Compound  Space group  System  Method  Result
Ca2MgO3  P-3m1  (11-20) surface, 9.7 Å film  r²SCAN  ionization energy 4.0 eV
MgTaRh2  I4/mmm  -  PET-OMAD-S (machine-learned potential)  shear modulus (Hill average) 77.61 GPa; Young's modulus (Hill average) 205.7 GPa; elastic constant C11 281.2 GPa; elastic constant C12 128.5 GPa; elastic constant C13 171.5 GPa; elastic constant C33 261.2 GPa
CoPtSe4  C2/m, monoclinic  two-dimensional structure, number of layers: 1  SG4  density of states within about 0.2 eV of the Fermi level 0.774 states/eV per atom
TiCu4  I4/m  -  OFR2  density of states within about 0.2 eV of the Fermi level 0.503 states/eV per atom
Ti2Rh2ZnCu  C2/m  -  r²SCAN  energy of formation -0.6 eV/atom
TiNi5Cu2  I4/mmm, tetragonal  -  GGA-PBEsol  energy of formation -0.2 eV/atom
Pt3NiO8  R-3m, rhombohedral  -  PBEsol+DMFT  largest lasting moment of a d shell in the paramagnet 0.244 μB; largest instantaneous moment of a d shell 1.242 μB
Pd8Au3  -  (100)-oriented slab, t_film ≈ 8 Å, surface ∥ parent {510}_cubic, outermost Pd → Ag  HSEsol  density of states within about 0.2 eV of the Fermi level 0.523 states/eV per atom